Computed values

amorphous Al2O3 with 7.2 OH/nm², reaction MoF6 → MoF5* + F* at a full inhibitor layer of butylphosphonic acid (bound by BuPO3H2 + OH* → PC4H10O3* + H2O; 5.4 per nm²), A = 1.11 nm² per cell by r²SCAN+rVV10 (remark: not checked against measurements; from a constrained structure, not a true saddle; one patch of a glass that a learned potential made; the reference layer relaxed to a lower form; the slab has a lower form) → ΔE‡ relative to the separated reactants 5.01 eV, activation energy Ea referenced to the adsorbed state 5.40 eV, shift of the transition-state energy by the inhibitor, inhibited less uninhibited surface, each at its best site 6.81 eV
Mg impurity at the coincidence-matched Cu(111)/Ta(110) (bcc) heterointerface, substituting on the most compressed Cu site, one solute atom per 0.78 nm², matched at 14:10 surface cells, rotated by 10.2°, Ta strained by 3.1% and -2.7% by r2SCAN meta-GGA (remark: not checked against measurements; an idealized interface, with no sites tried inside the Ta) → E_seg vs. substitutional solute in bulk Cu (E_seg < 0: segregation favored) 0.10 eV
m-hafnium dioxide, interstitial Co (Co_i), charge +1, spin 1, about Ci symmetry, nucleus: O with 4 Hf at 2.17 to 2.27 Å, 2.61 Å from the atom with the most spin, mean of 2 alike by r²SCAN on HSE06 geometries (remark: in a test radical the isotropic part was over 25% off the all-electron value) → ¹⁷O A_iso -8.54 MHz, ¹⁷O axial hyperfine parameter b with A∥ = a + 2b -2.17 MHz
GaAs (F-43m), Zn on Ga's site at the As core of the 90° Shockley partial, Burgers vector 1/6⟨112⟩, line along ⟨110⟩, glide plane (111), core structure: glide set, with the double-period reconstruction, one defect per 16.0 Å of line by dielectric-dependent r²SCAN hybrid on r²SCAN geometries (remark: the same calculation in r2SCAN missed its lab check in Si; includes the potential of a charged line, which depends on the cell) → defect–dislocation interaction energy at defect charge q = -1, with attraction counted as positive 0.57 eV
amorphous InGaZnO4 (cooled at 3 K/ps), Zn atom (bonded to 4 O; 3.39 Å from the defect) at interstitial H (charge -1; as H on metal; nearest metals Zn at 1.6 Å, In at 1.8 Å, In at 3.4 Å, In at 3.4 Å and Zn at 3.4 Å) by LAK on r²SCAN geometries (remark: such values missed their lab check; a learned potential made the glass; usually not the lowest form at this charge; includes a lasting rearrangement of the glass; the sign means little, as η is near 1) → C_Q(⁶⁷Zn) 19.3 MHz
Mo in place of one Sc atom 2.6 Å below the Al/Sc-terminated Al3Sc(111) surface by BEEF-vdW on rescaled rev-vdW-DF2 geometries (remark: the same calculation in rev-vdW-DF2 missed its lab check on pure metals; run without spin, though it may be magnetic) → substitution energy of Mo for Sc relative to bulk Mo and bulk Sc 0.87 eV, seg. energy (ref. like site at depth 4.9 Å, negative favors this site) -0.43 eV
clean (111) facet of Pt, reaction [C4H9S]* + HfCl4 → Cl* + [C4H9S]HfCl3 at a full inhibitor layer of butanethiol (bound by BuSH → C4H9S* + ½ H2; 5.4 per nm²), less one molecule per cell,, 1.67 nm² supercell, gas pressure 10 Pa by transition-state theory on r²SCAN+rVV10 (remark: not checked against measurements; no saddle was found; the products lie above the transition state; with estimated vibrations) → log₁₀ of the net reaction rate per surface site (s⁻¹) at 150 °C, side reactions ignored -7.7, log₁₀ of the net reaction rate per surface site (s⁻¹) at 250 °C, side reactions ignored -5.0, log₁₀ of the net reaction rate per surface site (s⁻¹) at 350 °C, side reactions ignored -3.2
amorphous mixed oxide of indium, gallium and zinc in the atomic proportions 1:3:2, In atom (bonded to 5 O; to 6 O without the defect; 2.23 Å from the defect) at an O vacancy (charge +2; the missing O was bonded to 1 In, 1 Ga and 1 Zn; nearest metals In at 2.2 Å, Ga at 2.5 Å, Zn at 2.7 Å, Zn at 3.0 Å and Ga at 3.8 Å) by HSE06 on r²SCAN geometries (remark: such values missed their lab check, which had only other elements; a learned potential made the glass; includes a lasting rearrangement of the glass) → ¹¹⁵In quadrupole coupling C_Q (eQV_zz/h) -397 MHz
amorphous Ga-Zn oxide (Ga:Zn = 2:1), O atom (bonded to 3 Ga; 3.08 Å from the defect) at an O vacancy holding one H (charge +1; as H on metal; the missing O was bonded to 3 Ga; nearest metals Ga at 1.8 Å, Ga at 2.0 Å, Ga at 2.3 Å, Ga at 3.3 Å and Zn at 3.4 Å) by HSE06 on r²SCAN geometries (remark: such values missed their lab check; a learned potential made the glass; the sign means little, as η is near 1) → electric quadrupole coupling constant C_Q of the O-17 nucleus 4.98 MHz
the gas-phase reaction CoCp(C2H4)(CO) → CoCp(CO) + C2H4 by a collision-limit estimate on PBE0-D3(BJ) (remark: not checked against measurements) → log10 of an upper bound on the high-pressure rate constant in s⁻¹ at 200 °C 9.6, log10 of an upper bound on the high-pressure rate constant in s⁻¹ at 300 °C 11.3, log10 of an upper bound on the high-pressure rate constant in s⁻¹ at 400 °C 12.5
gas-phase ion-pair formation e⁻ + SiEt4 → SiEt3⁺ + C2H5⁻ + e⁻ by PBE0-D3(BJ)//ωB97X-D3(BJ) (remark: not checked against measurements) → thermochemical threshold at 0 K 9.98 eV
clean Si(100)-p(2×2) with buckled dimers, band of the symmetric C-H stretch of CH3 bonded to N (2 modes per cell) at the reacting site after the step SiMe3(NMe2) → SiMe3* + NMe2*, in-plane cell area of 1.2 nm² by rev-vdW-DF2 (remark: the product may have lower forms) → average bond length for the stretching mode 1.109 Å
polar orthorhombic (Pca21) HfO2 with La on 6.25% of the cation sites and compensating vacancies on 1.56% of the O sites, stress-free, one quasi-random Hf30La2O63 cell, single domain, axis 1 the long one and 3 along the polarization as counted from fluorite by DFT-LDA (remark: not checked against measurements) → piezoelectric strain constant d33 -2.9 pm/V, piezoelectric strain constant d31 -1.5 pm/V, piezoelectric strain constant d32 -2.1 pm/V, piezoelectric strain constant d15 -2.1 pm/V, piezoelectric strain constant d24 7.2 pm/V, d33,f with in-plane substrate clamping, along c -4.16 pm/V
gas-phase dissociative electron attachment e⁻ + Sn(iPr)(NMe2) → Sn(iPr)⁻ + NMe2 by r²SCAN-D4//ωB97X-D3(BJ) (remark: not checked against measurements) → thermochemical threshold at 0 K 1.39 eV
F⁻-mediated aqueous Si–N bond hydrolysis in the SiF3-NHSiH3 cluster model of SiN_x, associative attack at 1 molar etchant, with 3 more water molecules included explicitly by PBE0-D3(BJ)/SMD//B3LYP-D4 (remark: this method missed its lab check) → Gibbs free energy of the reactant complex relative to the separated reactants at 25 °C 16.0 kJ mol⁻¹, free energy of the Si–F bond-forming transition state TS1 relative to the isolated reactants at 25 °C 24.7 kJ mol⁻¹, relative Gibbs energy of intermediate 1 (adduct, 25 °C, separated reactants = 0) -29.3 kJ mol⁻¹, Gibbs free energy of TS2 (Si–O bond formation) relative to the separated reactants at 25 °C 7.5 kJ mol⁻¹, Gibbs energy ΔG of the 2nd intermediate (addition complex) relative to the infinitely separated reactants at 25 °C 1.8 kJ mol⁻¹, Gibbs energy ΔG of transition state 3 (involving 2 hydrogen transfers) at 25 °C referenced to the reactants at infinite separation 8.9 kJ mol⁻¹
isolated neutral Rb–Hg atom pair, energies in the center-of-mass system, classical scattering by the repulsive branch of the lowest state identified by scalar-relativistic MP2 (remark: not checked against measurements) → MTCS at 100 eV 5.41 Å², MTCS at 300 eV 3.44 Å², MTCS at 1000 eV 1.97 Å², MTCS at 3000 eV 1.08 Å²